DFT results

Pt$_{3}$IrSi$_{4}$ (Pm), ε_[001] = -3%, uniaxial by PET-OMat-S (machine-learned potential) → volume per atom 14.9 Å3/atom
LaTiNO2 (Pmma), at 5 GPa by DFT (r2SCAN) → lattice parameter a 5.574 angstrom, unit-cell parameter b 3.831 angstrom, lattice parameter c 5.626 angstrom, mass density 6.435 g/cm3, average nearest-neighbour interatomic distance 2.071 angstrom, shortest O–X distance (X in the first shell) 1.935 angstrom
HfZrTi2Se8 (P3m1), -1% biaxial strain in the (0001) plane by r2SCAN+D3(BJ) → lattice parameter a 3.627 angstrom, lattice parameter c 24.46 angstrom, mass density 5.942 g/cm3, average nearest-neighbour interatomic distance 2.607 angstrom, shortest Ti–X distance (X in the first shell) 2.567 angstrom, longest Ti–neighbour distance in the first coordination sphere 2.567 angstrom
Ti$_{3}$ZrO$_{8}$ (P2) by DFT (r2SCAN) → lowest optical-branch frequency at the BZ center (negative for an imaginary mode) 122.3 cm-1